(2,4-dimethylpentadienyl)(ethylcyclopentadienyl)ruthenium adsorbed on a full inhibitor layer of pyridine (bound by pyridine → pyridine*; 2.5 per nm²) on clean Ru(0001) surface (supercell area of 1.57 nm²) was studied in transition-state theory on rev-vdW-DF2//r²SCAN+rVV10 (remark: not checked against measurements; with estimated vibrations), where its Arrhenius E_des for intact molecular desorption at 250 °C equals 0.63 eV, its base-10 logarithm of the rate constant for desorption of the intact molecule in s⁻¹ at 150 °C equals 11.3 and its base-10 logarithm of the rate constant for desorption of the intact molecule in s⁻¹ at 250 °C equals 12.8.
Within DFT-HSE06, the point defect Al(N) in wurtzite AlN (charge +1, spin 3/2, about C3v symmetry, nucleus: N with 4 Al at 1.86 to 1.91 Å, 3.19 Å from the atom with the most spin, mean of 6 alike) is found to have a ¹⁴N principal hyperfine coupling constant (smallest in magnitude) of 4.22 MHz, a ¹⁴N principal hyperfine coupling constant (middle by magnitude) of 4.24 MHz, a ¹⁴N HFC tensor principal value of greatest magnitude of 7.37 MHz and a core spin-polarisation contribution to the ¹⁴N Fermi contact term of -0.88 MHz.
Within DFT-HSE06, the point defect Au(i) in 4H-SiC (μ_tot(q = +1) = 0 μB, μ_tot(q = 0) = 1 μB, q = +1 in a metastable atomic configuration) (remark: one charge is never the lowest (negative U); from an extrapolated curve; such barriers missed their lab check, and real ones can be far lower) is found to have a classical electron capture barrier at charge +1 from the configuration coordinate diagram of 0.10 eV.
Within DFT-PBEsol, the band of the antisymmetric Si-Cl stretch of Cl bonded to Si (one mode per cell) at the reacting site after the step O-H* + SiHCl3 → O-SiHCl2* + HCl on OH-terminated amorphous SiO2 (4.1 OH nm⁻²) (simulation cell of 1.5 nm²) (remark: such values missed their lab check in r2SCAN+rVV10; one small patch, and a learned potential made the glass; the product may have lower forms) is found to have a harmonic vibrational frequency of 570 cm⁻¹.
Within harmonic transition-state theory on rev-vdW-DF2, the elementary step CH2CH* + * → CH2* + CH* on W(110) (remark: this method missed its lab check on barriers) is found to have a log10 kf(200 °C) in s⁻¹ of 4.6, a log10 kf(300 °C) in s⁻¹ of 6.2, a log10 kf(400 °C) in s⁻¹ of 7.3 and a log10 of the site-normalized backward rate constant in s⁻¹ at unit coverages, 300 °C of -0.4.
The point defect Au(Al) in alpha-Al2O3 (space group R-3c) (defect charge +2, concentration 1e20 cm⁻³, carrier-phonon scattering not included) was studied in HSE06 (partly with r²SCAN force constants) + T-matrix and Boltzmann transport (remark: the same calculation in r2SCAN missed its lab check on dopants that give free carriers; the defect's scattering is probably a little low), where its mean phonon scattering rate at 2 THz due solely to defect-induced IFC changes equals 0.55 ns⁻¹, its mean phonon scattering rate at 3 THz due solely to defect-induced IFC changes equals 3.0 ns⁻¹, its mean phonon scattering rate at 4 THz due solely to defect-induced IFC changes equals 9.6 ns⁻¹, its mean phonon scattering rate at 6 THz due solely to defect-induced IFC changes equals 48 ns⁻¹, its mean phonon scattering rate at 8 THz due solely to defect-induced IFC changes equals 84 ns⁻¹ and its mean phonon scattering rate at 12 THz due solely to defect-induced IFC changes equals 140 ns⁻¹.
EtCpH adsorbed on Ni-terminated δ-Ni2Si(100) (axes b < a < c) (EtCpH: 1-ethylcyclopentadiene) was studied in detailed balance with unit sticking on RPBE//rev-vdW-DF2 (remark: the same calculation in rev-vdW-DF2 missed its lab check on binding energies), where its log10 of the rate constant for desorption in s⁻¹ at 200 °C equals 11.3, its log10 of the rate constant for desorption in s⁻¹ at 300 °C equals 12.6 and its log10 of the rate constant for desorption in s⁻¹ at 400 °C equals 13.4.
Within a mean-field microkinetic model on rev-vdW-DF2 (worse than guessing on published processes), thermal ALD of RuAl on Al-terminated RuAl(100) from Ru(Me-amd)2(CO)2, then AlH3(N(CH3)3) (doses: 10 Pa for 2 s then 100 Pa for 10 s, with 5 s purges, Me-amd: N,N'-dimethylacetamidinate) (remark: this model missed its lab check; depends on steps whose barriers are unknown; growth from the precursor alone may be false; the precursor already loosens a ligand as it lands; the model has no sink for the precursor's carbon, so any that stays limits growth; some by-products' volatility is assumed; unlimited, CVD-like growth from an endless supply of gas, off the film's composition, with solid C favoured; the co-reactant alone keeps depositing its own metal) is found to have a net Al growth per cycle at 400 °C of 120000 atoms/nm² and a net Ru growth per cycle at 400 °C of 0.61 atoms/nm².
Within RPBE//rev-vdW-DF2, the surface reaction TaI5_ads + H_ads → TaI4_ads + HI_ads on Si-terminated TaSi2(10-12) (remark: the barrier may be far too high, as the path may not begin at the reactant's lowest pose; only an estimate, as no saddle converged) is found to have a barrier height from the separately adsorbed reactants of 2.32 eV.
An O atom (bonded to 2 In and 2 Zn at 1.94 to 2.12 Å) in a-InGaZnO (In:Ga:Zn = 2:1:1) (quenched structure 4, no defects) was studied in HSE06 on r²SCAN geometries (remark: such values missed their lab check; a learned potential made the glass), where its electric quadrupole coupling constant C_Q of the O-17 nucleus equals -2.90 MHz.
gaseous InMeBr (name: bromo(methyl)indium) was studied in binary-encounter-Bethe (BEB) theory on Hartree-Fock orbitals with an ωB97M-V threshold (remark: not checked against measurements), where its total electron-impact ionization cross section at 8 eV equals 0.0241 Å², its total electron-impact ionization cross section at 10 eV equals 0.333 Å², its total electron-impact ionization cross section at 12 eV equals 1.16 Å², its total electron-impact ionization cross section at 15 eV equals 2.84 Å², its total electron-impact ionization cross section at 20 eV equals 5.54 Å² and its total electron-impact ionization cross section at 30 eV equals 8.67 Å².
Within ωB97M-V//r²SCAN+rVV10, the etch reaction YF3(s) + H(Me2amd)(g) → YF2(Me2amd)(g) + HF(g) (Me2amd = N,N'-dimethylacetamidinate) of periodic bulk crystal of YF3 (space group Pnma) (remark: only r2SCAN+rVV10 has a lab check's verdict) is found to have an overall reaction energy per removed atom of 4.80 eV.
H_i near the SiO2/Si0.5Ge0.5(001) interface, Si0.5Ge0.5 strained to Si (in Si0.5Ge0.5, 2.1 Å from interface 1, bonds to 2 Si in charge state +1, to 1 Si in charge state -1) was studied in DFT-HSE06 (remark: one site in one model; its depth differs with its charge; this method missed its lab check), where its Et − Ev (+1/-1), Si0.5Ge0.5 equals 0.28 eV, its thermodynamic transition level (+1/-1), energy below the conduction band edge of Si0.5Ge0.5 equals 0.46 eV, its (+1/-1) charge transition level above the a-SiO2 VBM equals 4.26 eV and its EC − Et (+1/-1, a-SiO2) equals 3.21 eV.
a two-atom system of uncharged Zr and Au in free space (lowest-energy state found, zero impact parameter, as a function of c.m. collision energy) was studied in scalar-relativistic MP2 (remark: not checked against measurements), where its closest-approach distance at 1 eV equals 1.933 angstrom, its closest-approach distance at 3 eV equals 1.848 angstrom, its closest-approach distance at 10 eV equals 1.675 angstrom, its closest-approach distance at 30 eV equals 1.460 angstrom, its closest-approach distance at 100 eV equals 1.198 angstrom and its closest-approach distance at 300 eV equals 0.965 angstrom.
Within optB88-vdW//rev-vdW-DF2, the (11-20) surface of VSi2 (space group P6_222) (outer planes as cut: VSi2/V2Si2/Si2/VSi2 at depths of 0.0/1.1/1.2/2.3 Å) (remark: not checked against measurements) is found to have a specific surface energy of 2.19 J/m².
Within HSE06 on r²SCAN geometries, an O atom (bonded to 2 Ga and 1 Zn; 2.81 Å from the defect) at an O vacancy holding one H (charge +1; as H on metal; the missing O was bonded to 1 In and 3 Ga; nearest metals Ga at 2.0 Å, Ga at 2.3 Å, Ga at 2.4 Å, In at 2.5 Å and Ga at 3.7 Å) in amorphous InGaZnO4 (remark: such values missed their lab check; a learned potential made the glass) is found to have an electric quadrupole coupling constant C_Q of the O-17 nucleus of 5.57 MHz.
The point defect F(i) in zinc-blende SiGe (an ordered alloy, charge -1, atom: Si with 1 F at 1.85 Å and 4 Ge at 2.41 to 2.52 Å, 1.8 Å from the defect) was studied in r²SCAN ΔSCF (remark: such values missed their lab check; one k-point can split like atoms by about 0.3 eV; the frozen core may make Si's shifts 10 to 20% too large), where its Si 2p XPS chemical shift relative to the defect-free host equals 0.04 eV, its Si 2p initial-state CLS vs. defect-free bulk equals -0.03 eV and its core-hole screening component of the silicon 2p XPS chemical shift vs. the defect-free crystal equals 0.07 eV.
The band of the Hf-Cl stretch of Cl bonded to Hf (mixed with the motion of the slab's own bonds; the lower in wavenumber of 2 such; one mode per cell) at the reacting site after the step HfCl4 → HfCl3* + Cl* on adsorbate-free Si(100) with tilted dimers in a p(2×2) arrangement (simulation cell of 1.2 nm²) was studied in DFT-PBEsol (remark: not checked against measurements; the product may have lower forms; less sure, as it couples to atoms that were held; rough, from few k-points), where its infrared intensity per cell, sum of the two in-plane polarizations equals 110 km/mol.
Within r²SCAN+rVV10, tetragonal (P42/nmc) Hf0.5Zr0.5O2 with Er on 6.25% of the cation sites and compensating vacancies on 1.56% of the O sites (clamped to the polar phase's (111) plane at +2% biaxial strain, in its own lowest orientation, one quasi-random Hf15Zr15Er2O63 cell) (remark: the tetragonal cell is distorted, and is tetragonal only on average) is found to have an effective coordination number around O of 3.3 and a d_mean(O), bond length of 2.146 angstrom.
Within RPBE on rescaled rev-vdW-DF2 geometries, Br_Si in NiSi(111) (Ni/Si-terminated, site depth 0.3 Å) (cell edges b₀ < a₀ < c₀, Br sits off the site in the optimized structure) (remark: the same calculation in rev-vdW-DF2 missed its lab check on pure metals) is found to have a substitutional formation energy E_f (μ_Br from gaseous HBr minus 1/2 H2, μ_Si from bulk solid Si) of 0.08 eV and a segregation energy relative to the equivalent site 4.9 Å below the surface (negative if this site is favored) of -3.55 eV.
Within r²SCAN + Boltzmann transport with a constant relaxation time, Hg19Cs5 (space group I4/m) (at the r2SCAN equilibrium geometry) (remark: this method missed its lab check on Hall coefficients for a constant mean free path) is found to have an ordinary Hall coefficient R0 at 295 K in a weak field parallel to a (negative for electron-like carriers) of -33.7 ×10⁻¹⁰ m³/C, an initial slope dρ_H/dB of the ordinary Hall resistivity at 295 K for B ∥ c (negative if electron-like) of -17.5 ×10⁻¹⁰ m³/C and a direction-averaged initial slope dρ_H/dB of the ordinary Hall resistivity at 295 K (negative if electron-like) of -28.3 ×10⁻¹⁰ m³/C.
Within harmonic transition-state theory on rev-vdW-DF2, cyclo[CH2CH2CH2CHCH]* + * → cyclo[CH2CH2CHCHCH]* + H* over Rh(211) (remark: this method missed its lab check on barriers) is found to have a log10 kf(200 °C) in s⁻¹ of 11.8, a log10 kf(300 °C) in s⁻¹ of 12.1, a log10 kf(400 °C) in s⁻¹ of 12.3, a log10 of the site-normalized backward rate constant in s⁻¹ at unit coverages, 300 °C of 7.3 and a log10 γ at 300 °C, γ = reaction probability per gas-surface collision of 0.0.
Mo(CH3NCH2)(N(CH3)2) adsorbed on Si-terminated tetragonal MoSi2(112) was studied in r²SCAN+rVV10//rev-vdW-DF2 (remark: the same calculation in rev-vdW-DF2 missed its lab check), where its formation energy relative to Mo(s), CH4(g), NH3(g) and H2(g) equals 2.29 eV.
the process e⁻ + AlCl2(OCH2CF3) → AlCl2 + OCH2CF3⁻ (dissociative attachment, gas phase) was studied in ωB97M-V//ωB97X-D3(BJ) (remark: not checked against measurements), where its thermochemical threshold at 0 K equals 2.63 eV.
A P(Si)-O(i) pair in beta-Si3N4 (charge 0, spin 1/2, about Cs symmetry, nucleus: Si with 4 N at 1.73 to 1.74 Å, 3.35 Å from the atom with the most spin, mean of 2 alike) was studied in r²SCAN on HSE06 geometries (remark: the isotropic part lacks core polarization), where its ²⁹Si Fermi contact term equals 2.98 MHz and its ²⁹Si anisotropic hyperfine parameter b (with A∥ = a + 2b) equals -0.62 MHz.
A Ga atom (neighbours O at 1.84, 1.86 and 1.90 Å; H at 1.53 Å; nearest metal Zn at 2.99 Å; 1.53 Å from the defect) at an O vacancy holding two H (charge 0; as two H on metals; the missing O was bonded to 1 In, 1 Ga and 1 Zn; nearest metals Ga at 2.2 Å, Zn at 2.2 Å, In at 2.3 Å, Zn at 3.3 Å and Zn at 3.5 Å) in a-InGaZnO (In:Ga:Zn = 1:3:6) was studied in DFT-r2SCAN (remark: such values missed their lab check; a learned potential made the glass), where its nuclear quadrupole coupling constant C_Q of ⁷¹Ga equals -29.3 MHz and its asymmetry parameter of the nuclear quadrupole interaction equals 0.38.
The reaction Ga* + F* + SiI4(g) → GaI* + SiFI3(g) at a top Ga atom (originally bonded to 3 F and 2 O) on fluorinated β-Ga2O3(010), with 11.6 F per nm² (1.37 nm² cell) was studied in ωB97M-V//r²SCAN+rVV10 (remark: not checked against measurements; the surface is metastable, as it has a lower form), where its energy change on ligand uptake equals -1.29 eV.
Within r²SCAN+rVV10, a (001)-oriented SrRuO3/P4mm-PbTiO3/SrRuO3 heterostructure with SrO-terminated electrodes under short-circuit boundary conditions (17 cation planes thick, ending in TiO2, cubic perovskite SrRuO3 strained to fit the film, abrupt single-domain model, with Hf in place of all the outermost cations at its top interface, polarized away from the top interface, at the interface that the polarization points away from) (remark: not checked against measurements) is found to have an areal number density of film Hf to electrode O contacts of 6.6 per nm², a min. contact length (film Hf to electrode O) of 2.43 angstrom, a mean separation of film Hf and electrode O atoms in contact across the interface of 2.43 angstrom, an areal number density of film O to electrode Sr contacts of 26.6 per nm², a min. contact length (film O to electrode Sr) of 2.59 angstrom and a mean separation of film O and electrode Sr atoms in contact across the interface of 2.59 angstrom.
Within ωB97M-V//ωB97X-D3(BJ), electron-impact cracking of TeHF gas to TeH⁺ + F + 2e⁻ (remark: not checked against measurements) is found to have a thermochemical threshold at 0 K of 12.42 eV.
Within DFT-r2SCAN, nickel solute at the Σ3[1-10](111) symmetrical tilt grain boundary in body-centered cubic molybdenum (areal solute density 1/0.69 nm⁻²) (remark: not checked against measurements) is found to have an E_seg^FS (substitutional site in bulk Mo → as-cleaved surface site, negative = bound) of -1.18 eV.
the reaction Si(OSiH3)2(OH)-OSiH3 + HO2⁻ (aq, Si-O cleavage, anion O-O bond kept, SiO2 cluster model) (with 3 extra explicit water molecules and 1 M etchant, via an associative route) was studied in ωB97M-V/SMD//B3LYP-D4 (remark: this method missed its lab check), where its complexation free energy at 25 °C (reactant complex minus separated reactants) equals -17.6 kJ mol⁻¹, its ΔG_TS1 relative to the sum of the isolated reactants (Si–O bond making, T = 25 °C) equals 35.6 kJ mol⁻¹, its Gibbs free energy of the intermediate (adduct) relative to the separated reactants at 25 °C equals 0.8 kJ mol⁻¹, its ΔG_TS2 relative to the free reactants (Si-O breaking, T = 25 °C) equals 48.1 kJ mol⁻¹ and its Gibbs free energy of the product complex relative to the separated reactants at 25 °C equals 8.8 kJ mol⁻¹.
Within CCSD(T)//ωB97X-D3(BJ), the gas-phase dissociative electron attachment e⁻ + Sb(OEt) → Sb + OEt⁻ (remark: not checked against measurements) is found to have a thermochemical threshold at 0 K of 0.79 eV.